r²SCAN gives orthorhombic Ga₂Co (Fddd, No. 70) an interband ε2 (3 eV) of 16 and an interband ε2 (5 eV) of 13.